rev-vdW-DF2 predicts that As2GeTe4 [R-3m] (-1% biaxial strain in the (0001) plane) has an elastic strain energy of 1.517 meV atom⁻¹ and a mean in-plane normal stress in the tension-positive convention of -0.877 GPa.

LAK predicts that NiRuSi3W [R3m] has a theoretical energy gap of 0.29 eV.